DFT results

aqueous conversion of [Pb(NH3)(H2O)5]²⁺ (pentagonal pyramidal, singlet) to [Pb(NH3)(H2O)4]²⁺ (square pyramidal, singlet), balanced by liquid water by ωB97M-V/SMD//B3LYP-D4 with 12 explicit outer waters and a learned potential's vibrations (remark: not checked against measurements; unsure by about 10 kJ/mol) → standard Gibbs energy change at 25 °C 18.0 kJ/mol
aqueous conversion of [TiO(NH3)(H2O)4]²⁺ (octahedral, singlet) to [Ti(NH3)(OH)2(H2O)3]²⁺ (octahedral, singlet), balanced by liquid water by r2SCAN-D4/SMD//B3LYP-D4 with no outer waters (remark: not checked against measurements) → standard Gibbs energy change at 25 °C -1.1 kJ/mol
aqueous conversion of [Ni(C2H4NO2)(H2O)4]⁺ (octahedral, triplet, ligand bound by 1 O on N and 1 carbonyl O, protonated at amide N) to [Ni(C2H4NO2)(H2O)3]⁺ (square pyramidal, triplet, ligand bound by 1 O on N and 1 carbonyl O, protonated at amide N), balanced by liquid water; ligand, in any protonation state: acetohydroxamate by ωB97M-V/SMD//B3LYP-D4 with no outer waters (remark: not checked against measurements; a structure keeps a stray imaginary mode) → standard Gibbs energy change at 25 °C 20.7 kJ/mol
aqueous conversion of [Cu(C2O4)(H2O)]⁻ (distorted T-shaped, singlet, ligand bound by 2 carboxyl O) to [Cu(C2O4)(H2O)2]⁻ (tetrahedral, singlet, ligand bound by 2 carboxyl O), balanced by liquid water; ligand, in any protonation state: oxalate by r2SCAN-D4/SMD//B3LYP-D4 with no outer waters (remark: not checked against measurements) → standard Gibbs energy change at 25 °C 12.4 kJ/mol
aqueous conversion of [Cu(S2O3)(H2O)3]⁻ (roughly seesaw, singlet, ligand bound by 1 S) to [Cu(S2O3)(H2O)2]⁻ (T-shaped, singlet, ligand bound by 1 S), balanced by liquid water; ligand, in any protonation state: thiosulfate by r2SCAN-D4/SMD//B3LYP-D4 with no outer waters (remark: not checked against measurements) → standard Gibbs energy change at 25 °C -1.8 kJ/mol
aqueous conversion of [Ge(OH)3(H2O)2]⁺ (trigonal bipyramidal, singlet) to [Ge(OH)3(H2O)3]⁺ (octahedral, singlet), balanced by liquid water by PBE0-D3(BJ)/SMD//B3LYP-D4 with no outer waters (remark: not checked against measurements) → standard Gibbs energy change at 25 °C 23.7 kJ/mol
aqueous conversion of [TiO(HPO4)(H2O)4] (distorted octahedral, singlet, ligand bound by 1 phosphoryl O, protonated at phosphoryl O) to [Ti(HPO4)(OH)2(H2O)2] (octahedral, singlet, ligand bound by 2 phosphoryl O, protonated at phosphoryl O), balanced by liquid water; ligand, in any protonation state: phosphate by r2SCAN-D4/SMD//B3LYP-D4 with no outer waters (remark: not checked against measurements) → standard Gibbs energy change at 25 °C -14.0 kJ/mol
aqueous conversion of [Ni(C3H4N2)(OH)(H2O)4]⁺ (octahedral, triplet, ligand bound by 1 ring N, protonated at ring N) to [Ni(C3H4N2)(OH)(H2O)3]⁺ (square pyramidal, triplet, ligand bound by 1 ring N, protonated at ring N), balanced by liquid water; ligand, in any protonation state: imidazole by LC-ωPBE-D3(BJ)/SMD//B3LYP-D4 with no outer waters (remark: not checked against measurements) → standard Gibbs energy change at 25 °C -2.3 kJ/mol
aqueous conversion of [NiF3(H2O)3]⁻ (octahedral, triplet) to [NiF3(H2O)2]⁻ (square pyramidal, triplet), balanced by liquid water by PBE0-D3(BJ)/SMD//B3LYP-D4 with no outer waters (remark: not checked against measurements) → standard Gibbs energy change at 25 °C 2.0 kJ/mol
aqueous conversion of [Sr(C2H4NO2)(H2O)7]⁺ (dodecahedral, singlet, ligand bound by 1 carboxyl O) to [Sr(C2H4NO2)(H2O)6]⁺ (square antiprismatic, singlet, ligand bound by 1 amine N and 1 carboxyl O), balanced by liquid water; ligand, in any protonation state: glycinate by PBE0-D3(BJ)/SMD//B3LYP-D4 with no outer waters (remark: not checked against measurements) → standard Gibbs energy change at 25 °C 6.2 kJ/mol
aqueous conversion of [Fe(C2O4)(OH)(H2O)3] (octahedral, sextet, ligand bound by 2 carboxyl O) to [Fe(C2O4)(OH)(H2O)2] (trigonal bipyramidal, sextet, ligand bound by 2 carboxyl O), balanced by liquid water; ligand, in any protonation state: oxalate by r2SCAN-D4/SMD//B3LYP-D4 with no outer waters (remark: not checked against measurements) → standard Gibbs energy change at 25 °C 7.0 kJ/mol
aqueous conversion of [NbO(C2O4)(OH)(H2O)2] (distorted octahedral, singlet, ligand bound by 2 carboxyl O) to [NbO(C2O4)(OH)(H2O)3] (pentagonal bipyramidal, singlet, ligand bound by 2 carboxyl O), balanced by liquid water; ligand, in any protonation state: oxalate by LC-ωPBE-D3(BJ)/SMD//B3LYP-D4 with no outer waters (remark: not checked against measurements) → standard Gibbs energy change at 25 °C 11.4 kJ/mol
aqueous conversion of [Zn(C2H2N3)(H2O)5]⁺ (octahedral, singlet, ligand bound by 1 ring N) to [Zn(C2H2N3)(H2O)4]⁺ (trigonal bipyramidal, singlet, ligand bound by 1 ring N), balanced by liquid water; ligand, in any protonation state: 1,2,3-triazole by PBE0-D3(BJ)/SMD//B3LYP-D4 with no outer waters (remark: not checked against measurements) → standard Gibbs energy change at 25 °C -0.8 kJ/mol
aqueous conversion of [Mg(HO2)(OH)(H2O)3] (trigonal bipyramidal, singlet, ligand bound by 1 O, protonated at O) to [Mg(H2O2)(OH)2(H2O)2] (trigonal bipyramidal, singlet, ligand bound by 1 OH, protonated at O and coordinated O), balanced by liquid water; ligand, in any protonation state: peroxide by LC-ωPBE-D3(BJ)/SMD//B3LYP-D4 with no outer waters (remark: not checked against measurements) → standard Gibbs energy change at 25 °C 0.1 kJ/mol
aqueous conversion of [Zn(CH2N5)(H2O)5]⁺ (octahedral, singlet, ligand bound by 1 ring N) to [Zn(CH2N5)(H2O)3]⁺ (tetrahedral, singlet, ligand bound by 1 ring N), balanced by liquid water; ligand, in any protonation state: 5-aminotetrazolate by ωB97M-V/SMD//B3LYP-D4 with no outer waters (remark: not checked against measurements) → standard Gibbs energy change at 25 °C 21.0 kJ/mol
aqueous conversion of [Mn(HO2)2(H2O2)(OH)(H2O)2] (octahedral, quintet, ligand bound by 2 O and 1 OH, protonated at O ×3 and coordinated O) to [Mn(HO2)3(H2O)3] (octahedral, quintet, ligand bound by 3 O, protonated at O ×3), balanced by liquid water; ligand, in any protonation state: peroxide by ωB97M-V/SMD//B3LYP-D4 with 12 explicit outer waters and a learned potential's vibrations (remark: not checked against measurements; unsure by about 10 kJ/mol) → standard Gibbs energy change at 25 °C 5.0 kJ/mol